Calculated properties

HISS gives Zn4Mg2S2Te3Se (space group C2, No. 5) (remark: doubtful: it includes the strain energy of another functional's geometry) an energy of mixing from MgZn2SSe2 and MgZn2STe2 in the Imm2 structure of 0.046 meV/atom.